Computed values

rev-vdW-DF2//r²SCAN+rVV10 run on InP(110) (initially clean) + 8.2 HCl(ads) per nm², 1.47 nm² cell (remark: a rebuilt layer, which a real surface needn't reach; r2SCAN+rVV10 missed its lab check on level shifts) finished: shift of the vacuum level from the unmodified surface (against the potential deep in the slab) = 0.82 eV
rev-vdW-DF2//r²SCAN+rVV10 run on Cl-saturated Si(111) (one Cl bonded to each top Si atom) after 5.2 Cl per nm² has been adsorbed, 1.15 nm² cell (remark: a rebuilt layer, which a real surface needn't reach; r2SCAN+rVV10 missed its lab check on level shifts) finished: shift of the vacuum level from the unmodified surface (against the potential deep in the slab) = 0.08 eV
RPBE//r²SCAN+rVV10 run on α-cristobalite SiO2(101) with 4.9 F per nm², after replacing 3.7 O per nm² by 2 F each, 1.63 nm² cell finished: shift of the vacuum level from the unmodified surface (against the potential deep in the slab) = 0.12 eV
rev-vdW-DF2//r²SCAN+rVV10 run on pristine m-ZrO2(-111) after substitution of S for 0.8 O/nm², 1.33 nm² cell finished: shift of the vacuum level from the unmodified surface (against the potential deep in the slab) = 0.25 eV
r²SCAN+rVV10 run on initially bare anatase TiO2(101), after replacing 1.7 O per nm² by 2 F each, 1.16 nm² cell finished: shift of the vacuum level from the unmodified surface (against the potential deep in the slab) = 0.73 eV
rev-vdW-DF2//r²SCAN+rVV10 run on hydroxyl-covered β-Ga2O3(010) (5.8 bridging and 5.8 terminal OH/nm²) after OH-to-Cl ligand exchange at 11.6 sites/nm², 1.37 nm² cell (remark: a rebuilt layer, which a real surface needn't reach) finished: shift of the vacuum level from the unmodified surface (against the potential deep in the slab) = 1.48 eV
rev-vdW-DF2//r²SCAN+rVV10 run on rearranged bare monoclinic HfO2(001) after replacement of 0.9 O/nm² with 2 Br each, 1.05 nm² cell finished: shift of the vacuum level from the unmodified surface (against the potential deep in the slab) = 0.27 eV
r²SCAN+rVV10 run on rearranged form of bare β-Si3N4(0001), after replacing 2 N by 3 O at 4.0 places per nm², 1.50 nm² cell (remark: a rebuilt layer, which a real surface needn't reach) finished: shift of the vacuum level from the unmodified surface (against the potential deep in the slab) = 0.29 eV
HSE06//r²SCAN+rVV10 run on HF-covered hydroxylated α-Al2O3(0001) (bridging OH 15.3 nm⁻², HF 1.5 nm⁻²), 1.37 nm² cell (remark: a rebuilt layer, which a real surface needn't reach) finished: shift of the vacuum level from the unmodified surface (against the potential deep in the slab) = 0.38 eV
HSE06//r²SCAN+rVV10 run on AlN(0001), with NH2 on three in four of the top Al atoms and NH3 on the rest, after replacing 3.0 NH2 per nm² by Br, 1.00 nm² cell (remark: a rebuilt layer, which a real surface needn't reach; the polar slab has an unscreened field) finished: shift of the vacuum level from the unmodified surface (against the potential deep in the slab) = 1.66 eV
RPBE//r²SCAN+rVV10 run on initially bare Ge(100), with buckled dimers (p(2×2)), after adsorbing 3.1 N per nm², 1.28 nm² cell (remark: a rebuilt layer, which a real surface needn't reach; r2SCAN+rVV10 missed its lab check on level shifts) finished: shift of the vacuum level from the unmodified surface (against the potential deep in the slab) = -0.05 eV
r²SCAN+rVV10 run on restructured amorphous InGaZnO4 bearing OH groups, of which 1.7 per nm² have been replaced with fluorine, 1.16 nm² cell (remark: one patch of a glass that a learned potential made) finished: shift of the vacuum level from the unmodified surface (against the potential deep in the slab) = 0.53 eV